First-principles data

Crystal & Symmetry & Case & Theory & Calculated widest gap near the Fermi level [eV] & Calculated gap between filled and empty levels [eV] \\
\hline
ZnAg2SiO4 & I-4 & Si-site Sb (Sb_Si), 1 of 4 replaced & HSE & 1.343 & 0.000 \\